Calculations on Lu4GeAsSe2 in P2/m with PET-OMat-S (machine-learned potential) yield a formation energy of -1.47 eV/atom. With DFT (r2SCAN), we obtain for WMoSi4 in P4/nmm a density of states within about 0.4 eV of the Fermi level of 0.089 states/eV per atom.